1. NH-terminated TiN(111) (a full NH monolayer on the sites of the next N layer), reaction N-H* + Ru(dmbd)(CO)3 → N-Ru(CO)3(dmbd·H)* (Ru(dmbd)(CO)3 = tricarbonyl(2,3-dimethylbutadiene)ruthenium), 0.93 nm² supercell: r²SCAN+rVV10 (remark: this method missed its lab check on barriers; a structure isn't fully relaxed; crowded by its periodic images; the path was followed in a higher electronic state) activation barrier relative to the adsorbed state 2.12 eV, ETS relative to the separated reactants 1.45 eV
2. pristine Cu(111), reaction [C8H20NSi]* + Ru(EtCp)2 → EtCp* + [C8H20NSi]Ru(EtCp)* (Ru(EtCp)2 = bis(ethylcyclopentadienyl)ruthenium) at a full inhibitor layer of butyl(dimethylamino)dimethylsilane (bound by SiMe2(nBu)(NMe2) → SiC8H20N* + ½ H2; 1.3 per nm²), 1.48 nm² supercell, gas pressure 10 Pa: transition-state theory on optB88-vdW//r²SCAN+rVV10 (remark: not checked against measurements; an unconfirmed saddle; the product can fall back, so it assumes a further step that takes 1 s; with estimated vibrations) base-10 logarithm of the per-site net rate in s⁻¹ at 150 °C, assuming no competing reactions -30.9, base-10 logarithm of the per-site net rate in s⁻¹ at 250 °C, assuming no competing reactions -27.4, base-10 logarithm of the per-site net rate in s⁻¹ at 350 °C, assuming no competing reactions -25.1
3. 0.50 ML O/Mo(110) in the (2×1) phase (3-fold hollow sites), reaction [C6H6N]* + HfCl4 → Cl* + [C6H6N]HfCl3* at a full inhibitor layer of aniline (bound by aniline → C6H6N* + ½ H2; 3.9 per nm²), less one molecule per cell,, 1.82 nm² supercell, gas pressure 10 Pa: transition-state theory on rev-vdW-DF2//r²SCAN+rVV10 (remark: not checked against measurements; from a constrained structure, not a true saddle; the top may be a constrained point on the way into the layer; with estimated vibrations) decadic logarithm of the rate coefficient in s⁻¹ for reaction out of the adsorbed state at 250 °C 5.2
4. amorphous HfO₂ surface with an OH density of 6.7 nm⁻², reaction O-H* + ZrCp(NMe2)3 → O-Zr(C5H5)(NMe2)2* + HNMe2 (ZrCp(NMe2)3 = (cyclopentadienyl)tris(dimethylamido)zirconium) at a full inhibitor layer of (dimethylamino)trimethylsilane (bound by SiMe3(NMe2) + H* → SiC3H9* + C2H7N; 2.5 per nm²), less one molecule per cell,, 1.19 nm² supercell: optB88-vdW//r²SCAN+rVV10 (remark: not checked against measurements; a higher saddle may lie on the way; an unconfirmed saddle; one patch of a glass that a learned potential made) ETS relative to the separated reactants -0.68 eV, activation barrier relative to the adsorbed state 0.76 eV
5. Ru(0001)-(2×2)-O (0.25 ML, hcp sites), (cyclopentadienyl)tris(dimethylamido)hafnium adsorbed, 1.01 nm² supercell: r²SCAN+rVV10 (remark: crowded by its periodic images; the adsorbed molecule has a nearly broken bond) Δμ per cell on adsorption (positive for positive end outward) 0.75 e Å, work function change ΔΦ on adsorption -1.35 eV, ZPE correction to the adsorption energy 0.19 eV, entropy change upon adsorption within the harmonic approximation, T = 250 °C, p = 1 bar -304 J/(mol K)
6. pristine W(110), reaction Hf(NMe2)4 → C8H23HfN4* + H* (by C-H scission; Hf(NMe2)4 = tetrakis(dimethylamido)hafnium) at a full inhibitor layer of tris(dimethylamino)(methyl)silane (bound by SiMe(NMe2)3 → SiC5H15N2* + C2H6N*; 1.3 per nm²), 1.48 nm² supercell: r²SCAN+rVV10 (remark: not checked against measurements; a product has no bond to the surface, and might desorb; the inhibitors move aside, over an unknown barrier) ΔE, separated reactants → adsorbed products 0.04 eV
7. hydroxyl-covered wurtzite ZnO(0001) (bridging OH coverage 5.6 nm⁻²), reaction Ru(EtCp)2 → Ru(EtCp)* + EtCp* (Ru(EtCp)2 = bis(ethylcyclopentadienyl)ruthenium) at a full inhibitor layer of aniline (bound by aniline + OH* → C6H6N* + H2O; 4.9 per nm²), 1.44 nm² supercell, gas pressure 10 Pa: transition-state theory on r²SCAN+rVV10 (remark: not checked against measurements; from a constrained structure, not a true saddle; the polar slab has an unscreened field; with estimated vibrations) log10(A / s⁻¹) for the reaction from the adsorbed state at 250 °C 13.6, decadic logarithm of the rate coefficient in s⁻¹ for reaction out of the adsorbed state at 250 °C -78.6
8. bare Ge(100), with buckled dimers (p(2×2)), reaction Ge2H6 → GeH3* + GeH3*, 1.28 nm² cell, gas at 10 Pa: transition-state theory on r²SCAN+rVV10 (remark: this method missed its lab check on sticking probabilities; a lower path may exist; an approximate top, which may be no true saddle) base-10 logarithm of the per-site net rate in s⁻¹ at 150 °C, assuming no competing reactions 0.2, base-10 logarithm of the per-site net rate in s⁻¹ at 250 °C, assuming no competing reactions 0.2, base-10 logarithm of the per-site net rate in s⁻¹ at 350 °C, assuming no competing reactions 0.2, base-10 logarithm of the per-site net rate in s⁻¹ at 450 °C, assuming no competing reactions 0.3
9. SiOCH, modeled as methylated amorphous SiO₂ with 2.8 Si-CH₃ and 1.4 OH per nm², bis(acetylacetonato)dicarbonylruthenium adsorbed on a full inhibitor layer of acetic acid (bound by AcOH + OH* → C2H3O2* + H2O; 0.7 per nm²), 1.45 nm² supercell, gas pressure 10 Pa: transition-state theory on optB88-vdW//r²SCAN+rVV10 (remark: not checked against measurements; crowded by its periodic images; one patch of a glass that a learned potential made; the slab may have a lower form; with estimated vibrations) log10 of the equilibrium site occupancy (fraction of sites) by the intact molecule at 250 °C, neglecting reactions -3.3
10. amorphous Al₂O₃ surface with an OH density of 7.2 nm⁻², reaction C7H18NO3Si* + H* → C7H19NO3Si at a full inhibitor layer of (3-aminopropyl)triethoxysilane (bound by APTES + H* → SiC7H18NO2* + C2H6O; 0.9 per nm²), 1.11 nm² supercell: r²SCAN+rVV10 (remark: one patch of a glass that a learned potential made; the slab has a lower form) dTS(H–O) of the bond formed in the reaction 1.12 Å, O–H separation at the saddle point for the bond that breaks 1.30 Å, N–Al separation at the saddle point for the bond that breaks 2.06 Å, O–Al separation at the saddle point for the bond that breaks 2.15 Å, lower bound on the imaginary frequency along the reaction coordinate at the transition state 266 cm-1, zero-point energy correction to the activation energy -0.10 eV
11. amorphous Si₃N₄ surface with 4.3 NH₂ nm⁻² and 4.3 NH nm⁻², tetrakis(dimethylamido)hafnium adsorbed on a full inhibitor layer of benzoic acid (bound by PhCOOH + NH2* → C7H5O2* + NH3; 4.3 per nm²), 1.16 nm² supercell: transition-state theory on optB88-vdW//r²SCAN+rVV10 (remark: not checked against measurements; one patch of a glass that a learned potential made; the slab has a lower form; with estimated vibrations) Arrhenius activation energy of molecular desorption at 250 °C 0.89 eV, log10 k_des (k_des in s⁻¹) for desorption of the intact molecule at 150 °C 8.5, log10 k_des (k_des in s⁻¹) for desorption of the intact molecule at 250 °C 10.5, log10 k_des (k_des in s⁻¹) for desorption of the intact molecule at 350 °C 11.9
12. Si(100)-2×1 fully covered by H–Si–Si–OH dimers with the same orientation along the row, reaction Si-H* + Ru(tmm)(CO)3 → Si-Ru(CO)3(tmm·H)* (Ru(tmm)(CO)3 = tricarbonyl(trimethylenemethane)ruthenium) at a full inhibitor layer of (dimethylamino)trimethylsilane (bound by SiMe3(NMe2) + H* → SiC3H9* + C2H7N; 3.4 per nm²), 1.18 nm² supercell: r²SCAN+rVV10 (remark: not checked against measurements; a surface atom is drawn up, over an unknown barrier; an electron may have moved between the precursor and the surface; from a constrained structure, not a true saddle; its electronic state is in doubt; other bonds change too) ETS relative to the separated reactants 6.01 eV, activation barrier relative to the adsorbed state 6.41 eV, shift of the transition-state energy by the inhibitor, inhibited less uninhibited surface, each at its best site 4.92 eV
13. bare NiAl(110), reaction Hf(NMe2)4 → Hf(NMe2)3* + NMe2* (Hf(NMe2)4 = tetrakis(dimethylamido)hafnium) at a full inhibitor layer of butanethiol (bound by BuSH → C4H9S* + ½ H2; 6.5 per nm²), less one molecule per cell,, 0.92 nm² cell: optB88-vdW//r²SCAN+rVV10 (remark: not checked against measurements; a product has no bond to the surface, and might desorb; a surface atom is drawn up, over an unknown barrier; includes a rearrangement of the surface; the inhibitors move aside, over an unknown barrier; the reference layer relaxed to a lower form) ΔE, separated reactants → adsorbed products 0.78 eV
14. pristine Co(0001), reaction Ru(acac)2(CO)2 → Ru(acac)2(CO)* + CO* (Ru(acac)2(CO)2 = bis(acetylacetonato)dicarbonylruthenium), 1.47 nm² supercell: r²SCAN+rVV10 (remark: this method missed its lab check on barriers; crowded by its periodic images; the adsorbed molecule has a nearly broken bond) activation barrier relative to the adsorbed state 1.11 eV
15. model Ru native oxide: disordered RuO₂ overlayer on Ru(0001), 3.8 OH per nm², reaction HfCp(OMe)3 → Hf(C5H5)(OMe)2* + OMe* (HfCp(OMe)3 = (cyclopentadienyl)trimethoxohafnium), 1.57 nm² supercell: rev-vdW-DF2//r²SCAN+rVV10 (remark: not checked against measurements; its electronic state is in doubt; one patch of a glass that a learned potential made) ΔE_rxn (separated reactants → adsorbed products, surface annealed) -0.96 eV
16. Si₀.₅Ge₀.₅(100)-(2×1) slab with one H adsorbed on each atom of the surface dimers, MoF6 adsorbed, 1.22 nm² supercell, gas pressure 10 Pa: transition-state theory on HSE06-D3(BJ)//r²SCAN+rVV10 (remark: not checked against measurements; an electron probably moves on adsorption; its electronic state is in doubt; one random arrangement of the alloy) log10 of the equilibrium site occupancy (fraction of sites) by the intact molecule at 250 °C, neglecting reactions -5.9